DFT results

We ran r2SCAN on bixbyite lutetium oxide and found that its theoretical band gap is 4.09 eV. In the lab, it shows a band gap of 5.8 eV (cubic).
We ran G0W0 with spin-orbit coupling on orthorhombic bismuth tungstate (space group Pca2₁) and found that its theoretical band gap is 3.66 eV.
We ran HSE06 on MgTeS3 (space group P63) and found that its theoretical band gap is 2.94 eV.
We ran r2SCAN on magnesium chromium sulfide (Mg₁₃Cr₃S₁₆) (space group Im-3) and found that its theoretical band gap is 0.00 eV.
When Ta₉Ir₈AuGa₂Ge₇ (space group I-4m2) is calculated with HSE06, the theoretical band gap is 1.55 eV.
We ran HSE06 on CsNi₃ScHf₂Te₆ (space group P31m) and found that its theoretical band gap is 1.10 eV.
When gallium tin telluride (Ga₄SnTe₉) (space group P4) is calculated with HSE06, the theoretical band gap is 1.31 eV.
When silver copper tantalum telluride (AgCu₂TaTe₄) (space group P-42m) is calculated with r2SCAN+rVV10, the theoretical band gap is 1.22 eV.
We ran r2SCANh on TiTaO₃N (space group P2₁2₁2₁) and found that its theoretical band gap is 3.26 eV.
We ran HSE06 on strontium thorium tantalum oxide (SrThTa₂O₈) (space group C2) and found that its theoretical band gap is 5.77 eV.
When Li₂Sr₅Ca₁₀Si₄S₁₈ (space group P3m1) is calculated with HSE06, the theoretical band gap is 1.54 eV.
When ThSnNSeI (space group Pmmn) is calculated with HSE06, the theoretical band gap is 1.32 eV.
When indium tin oxide (In₅SnO₈) (space group F-43m) is calculated with r2SCAN+rVV10, the theoretical band gap is 0.00 eV.
When chalcopyrite CuInS2 (space group I-42d) is calculated with HSE06, the theoretical band gap is 1.29 eV. Measurements on it find a band gap of 1.55 eV (chalcopyrite, direct).
When Ga₄Al₃Ge₁₄P₇ (space group Pmm2) is calculated with HSE06, the theoretical band gap is 0.97 eV.
When lithium niobite (LiNbO₂) (space group P6₃/mmc) is calculated with DD-RSH-CAM with spin-orbit coupling, the theoretical band gap is 2.52 eV.